Simulation summary

## a free-standing (101) film of 5 cation layers cut from polar orthorhombic (Pca21) HfO2, polar axis c, bare
r²SCAN+rVV10 results
remark: not checked against measurements; includes the effect of the field from its faces' net charge; it may have no barrier to the lower form; only metastable
half the slab's total excess 2D stress along the 5.01 Å lattice vector (tensile positive): -2.69 N/m
excess in-plane normal force per unit width per face perpendicular to the 5.01 Å cell edge (positive in tension): 2.19 N/m
absolute excess shear stress per surface along the 5.01 Å lattice vector: 0.46 N/m